Computed values

Within r²SCAN, BaSrYBiO6 in P222 is found to have a density of 6.66 g/cm³.
Dy3Se4 in I-43d, cubic was studied in r²SCAN, where its density equals 8.23 g/cm³.
Within r2SCAN+U, Sn2VF6 in C2/c (remark: elastically unstable) is found to have a density of 4.81 g/cm³.
BiAu5Ag4 in P4/mmm, tetragonal was studied in r²SCAN (remark: elastically unstable), where its density equals 14.4 g/cm³.
Sn8Ni3Mg4 in P-4m2, tetragonal was studied in r²SCAN, where its density equals 6.29 g/cm³.
La2Pt3SnSi4 in P-4m2 was studied in r²SCAN, where its density equals 9.49 g/cm³.
potassium hexafluoroiridate(IV) (K2IrF6) in P-3m1, trigonal was studied in r²SCAN (remark: elastically unstable), where its density equals 4.84 g/cm³.
Within r²SCAN, Ca2Zn3Ga4Si in P-4m2 is found to have a density of 5.20 g/cm³.